{"formula": "Si impurity at the bcc-Mo Σ19(116)[1-10] STGB", "case": "one solute atom per 0.61 nm²", "xc": "r²SCAN", "remark": "this method missed its lab check", "solute segregation energy to the lowest-energy site from a substitutional site in bulk Mo (negative if bound) [eV]": -1.62}